formula & symmetry & case & method & remark & result \\
\hline
Pd$_2$TiZr$_2$Si$_3$ & Cmc2$_1$ & with the lattice vectors of Zr$_2$TiCo$_2$Si$_3$ & HSE & - & near-Fermi-level density of states (DOS, window half-width ≈ 0.4 eV) 0.310 states/eV per atom \\
VSeSN$_3$Cl$_2$ & P$\bar{1}$ & - & r2SCAN+rVV10 & - & lattice parameter a 5.648 Å; length of lattice vector b 6.992 Å; c 7.723 Å; calculated density 3.091 g/cm^3; average nearest-neighbor distance 1.810 Å \\
Pt$_4$Co & I4/mmm & (001) biaxial strain, ε = +1.6% & GGA-PBEsol & - & near-Fermi-level density of states (DOS, window half-width ≈ 0.2 eV) 1.453 states/eV per atom; near-E$_F$ spin polarization -10.50 %; max. atomic spin moment m$_s$ 1.919 μ_B; atomic orbital magnetic moment (most magnetic element) 0.060 μ_B; average in-plane normal stress (+ tensile, − compressive) 5.038 GPa \\
Ti$_2$Mg$_2$SrO$_7$ & P1 & - & SevenNet-0 (machine-learned potential) & - & atomic volume 11.6 Å³ per atom \\
KTlBiH & P3m1 & on the lattice of KInBiH & r²SCAN & - & bulk elastic modulus 21 GPa \\
In$_2$BiSbTe$_6$ & Cm & - & rev-vdW-DF2 & - & near-Fermi-level density of states (DOS, window half-width ≈ 0.2 eV) 0.172 states/eV per atom \\
YGe$_3$ & Cmcm & at 2 GPa & HSE & - & theoretical E$_g$ 0.00 eV \\
Cd$_2$ZnTi & P4/mmm & - & HSE03 & doubtful: differences from other cells or methods may come from unequal k-meshes, smearings or other settings & elastic stiffness coefficient c$_{44}$ 53.48 GPa \\
FePdSe4 & P21/c & - & GGA-PBEsol & - & near-Fermi-level density of states (DOS, window half-width ≈ 0.4 eV) 0.637 states/eV per atom \\
Ga5N4As & R3m & - & GFN1-xTB (tight binding) & - & atomic volume 15.0 Å³ per atom \\
Cd2Sn2HgTe5 & P-1 & P-1 order with 56% unlike pairs & r²SCAN & - & near-Fermi-level density of states (DOS, window half-width ≈ 0.4 eV) 0.253 states/eV per atom; energy relative to the C2/m ordering -0.624 meV atom⁻¹ \\
CoTa & P4/mmm & with the lattice vectors of TaPd & HSE12s & - & magnetic moment 0.78 μ_B/atom \\
Rh$_2$FeGe & Fm$\bar{3}$m & - & SevenNet-0 (machine-learned potential) & - & elastic stiffness coefficient c$_{11}$ 146.5 GPa; elastic stiffness coefficient c$_{12}$ 188.3 GPa; elastic stiffness coefficient c$_{44}$ -83.47 GPa \\
ordered InAl$_{0.5}$Ga$_{0.5}$Se$_3$ & R3m & uniaxial [11$\bar{2}$0] strain of +0.75% & r2SCAN+D3(BJ) & - & theoretical E$_g$ 0.96 eV \\
In2Ga4AlAs7 & R3m & - & r²SCAN & - & atomic volume 24.4 Å³ per atom \\
IrMoNb$_2$O$_8$ & Imm2 & - & r²SCAN & - & E$_{form}$ -2.23 eV atom⁻¹ \\
NiCuTi$_4$ & P4/mmm & at 2 GPa & HISS & - & near-Fermi-level density of states (DOS, window half-width ≈ 0.2 eV) 0.469 states/eV per atom \\
In$_2$Ga$_3$Y$_3$N$_8$ & P2/m & - & GGA-PBEsol & doubtful & hole effective mass (harmonic mean over directions) 0.807 m₀ \\
AlLa$_2$Si & Amm2 & - & LDA & - & near-Fermi-level density of states (DOS, window half-width ≈ 0.2 eV) 0.813 states/eV per atom \\
NiCo$_8$Ir$_2$ & C2/m & - & r2SCAN+rVV10 & - & magnetic moment 1.57 μ_B/atom \\
Mo$_6$AlNb & P4/mmm & - & HSE & - & near-Fermi-level density of states (DOS, window half-width ≈ 0.2 eV) 0.628 states/eV per atom \\
PtRu$_9$ & P$\bar{6}$m2 & - & MACE-MPA-0 (machine-learned potential) & - & bulk elastic modulus 335 GPa \\
CdAg$_2$SiSe$_3$Te & Cm & at 0.5 GPa & r²SCAN & - & electron effective mass 0.11 m₀ \\
WS3 & P-421m & - & PET-OMAD-S (machine-learned potential) & - & atomic volume 25.0 Å³ per atom \\
MoTiS$_2$Se$_2$ & P3m1 & uniaxial [11$\bar{2}$0] strain of +1.5% & HSE06+D3(BJ) & - & near-Fermi-level density of states (DOS, window half-width ≈ 0.2 eV) 0.127 states/eV per atom; strain-induced change in total energy 2.177 meV atom⁻¹; σ (uniaxial, tension positive) 2.501 GPa \\
NiZnN & P4/mmm & - & PBEsol+DMFT & - & largest screened d-shell local moment in the paramagnetic phase 0.197 μ_B; largest instantaneous d-shell magnetic moment 1.015 μ_B; quasiparticle mass enhancement factor m*/m$_b$ 1.572 \\
PtV$_3$B$_4$ & Pmmm & - & PET-OMAD-S (machine-learned potential) & - & bulk elastic modulus 257 GPa \\
HfSc$_2$Ba$_3$O$_9$ & P$\bar{3}$m1 & - & GGA-PBEsol & - & near-Fermi-level density of states (DOS, window half-width ≈ 0.4 eV) 0.797 states/eV per atom \\
SnFe$_5$ & P4/mmm & - & GGA-PBEsol & - & atomic volume 12.3 Å³ per atom \\
Ru$_7$Ti$_2$ & Fmmm & with the lattice vectors of Ti$_2$Co$_7$ & r²SCAN & - & near-Fermi-level density of states (DOS, window half-width ≈ 0.2 eV) 0.962 states/eV per atom \\
O1-nickel(IV) oxide & - & uniaxial [0001] strain of -1.5% & rVV10 & doubtful: it relaxed to a cell whose proportions differ from the given one's by over 8% & theoretical smallest direct gap 0.891 eV \\
inverse Heusler CoMn$_2$Ge & F$\bar{4}$3m & (001) biaxial strain, ε = -2.25% & HSE & doubtful: the run may have ended in a false, metastable or unconverged electronic or spin state & near-Fermi-level density of states (DOS, window half-width ≈ 0.2 eV) 0.178 states/eV per atom; near-E$_F$ spin polarization 32.68 %; max. atomic spin moment m$_s$ 3.845 μ_B \\